Calculated properties

PBEsol ΔSCF on r2SCAN+rVV10 geometries gives an N atom (in C8H24MoN4; bonded to 2 C and Mo, and to Si of the surface) of reacted Mo(NMe2)4 (inserted into a surface Si-O bond) on a-SiO2 (4.1 F/nm²) (coverage 0.69 × 10¹⁴ cm⁻²) (remark: its lab check passed, but had no case like this; one small patch, and a learned potential made the glass; the surface is metastable, as it has a lower form; other products may be lower) a N 1s BE (vs. E_vac of the adsorbate-free surface, one-point calibration to experiment) of 405.12 eV.
r2SCAN ΔSCF on r2SCAN+rVV10 geometries predicts that a surface N atom (bonded to 3 Ti, and to Al of the adsorbate; 0.1 Å above the adsorbate-free surface's top heavy atom) beside intact adsorbed AlCl3 on (111) face of TiN with NH filling all positions of the missing next nitrogen layer (coverage 1.08 × 10¹⁴ cm⁻²) (remark: its lab check passed, but had no case like this; an idealized termination; a bond of the surface opens) has a N 1s binding energy (referenced to the Fermi level, calibrated to one measured line) of 396.02 eV, a ΔBE(N 1s) vs. the substrate peak of -1.20 eV, a N 1s BE shift from the substrate line (initial-state part only) of -1.36 eV and a final-state contribution to the N 1s core-level shift relative to the substrate peak of 0.16 eV.